First-principles data

α-cristobalite SiO₂(101) surface with 4.9 single silanol groups/nm², reaction O-BCl2* + H2 → O-BHCl* + HCl (co-reactant's ligand exchange; following O-H* + BCl3 → O-BCl2* + HCl; the grafted B is bonded to one O of the surface), 1.63 nm² supercell by transition-state theory on HSE06-D3(BJ)//r2SCAN+rVV10 (remark: r2SCAN+rVV10 missed its lab check on barriers) -> log10 of the rate of crossing the barrier in s⁻¹ (from the gas at 1 Torr, per free site, 100 °C) -17.0, log10 of the rate of crossing the barrier in s⁻¹ (from the gas at 1 Torr, per free site, 200 °C) -12.6, log10 of the rate of crossing the barrier in s⁻¹ (from the gas at 1 Torr, per free site, 300 °C) -9.8, log10 of the rate of crossing the barrier in s⁻¹ (from the gas at 1 Torr, per free site, 400 °C) -7.7